Ni5 Pd3 [P2/m], +2.25% shear strain between [100] and [010]
functional: MACE-MPA-0 (machine-learned potential)
strain energy E_s: 1.876 meV/atom
σ_shear: 2.101 GPa

N2 Si1 Zn1 [P3m1], +1.5% biaxial strain in the (0001) plane, other dimensions held
functional: PET-OMat-S (machine-learned potential)
strain energy E_s: 5.846 meV/atom
mean biaxial stress (tension positive): 5.625 GPa

Al1 Ga4 P5 [Cm], -1% biaxial strain in the (001) plane
functional: SevenNet-0 (machine-learned potential)
strain energy E_s: 1.422 meV/atom
mean biaxial stress (tension positive): -1.079 GPa

Al2 As1 Ga2 P3 [Amm2], -2.4% uniaxial strain along [010]
functional: PBEsol+D3
strain energy E_s: 4.816 meV/atom
uniaxial tensile stress (negative in compression): -3.083 GPa